Calculated properties

1. InAs in F-43m, in uniaxial strain normal to (100), lateral lattice held: r2SCAN In-As bond length (most elongated bond of this type) under a tensile strain of 0% 2.646 Å, In-As bond length (most elongated bond of this type) under a tensile strain of 1.2% 2.656 Å, In-As bond length (most elongated bond of this type) under a tensile strain of 3% 2.672 Å, In-As bond length (most elongated bond of this type) under a tensile strain of 6% 2.700 Å, In-As bond length (most elongated bond of this type) under a tensile strain of 9% 2.727 Å, In-As bond length (most elongated bond of this type) under a tensile strain of 12% 2.756 Å